N12 predicts that Ag2HgZrTe4 (I-42m) has a calculated energy gap of 0.2 eV.
OFR2 predicts that WCrSi2C4 (P3m1) (lattice fixed to that of WMoSi2C4) has a total magnetic moment per atom of 0.3 Bohr magnetons per atom.